{"formula": "Sr2Rh5Ge4", "sg": "Fmmm", "xc": "DFT-r2SCAN", "resistivity times mean free path along worst axis [×10⁻¹⁶ Ω m²]": 35.1}